First-principles data

Crystal & Symmetry & System & Method & Result \\
\hline
ordered Sc$_{0.5}$Al$_{0.5}$N & No. 59 & - & PBE & enthalpy of formation -1.48 eV atom⁻¹ \\
In$_{6}$Se$_{7}$ & No. 11 & +1% axial strain in the [100] direction & SevenNet-0 (machine-learned potential) & energy relative to the unstrained structure 0.322 meV atom⁻¹; σ$_{uniaxial}$ (tensile > 0) 0.375 GPa \\
MnAuAl$_{4}$ & No. 97 & - & PBE & DOS near E$_{F}$ (about ±0.2 eV) 0.391 states/eV per atom; spin polarisation in the vicinity of the Fermi level 8.87 %; max. atomic spin moment m$_{s}$ 2.216 Bohr magnetons \\
In$_{3}$N$_{2}$Sb & No. 119 & - & LDA & enthalpy of formation 0.08 eV atom⁻¹ \\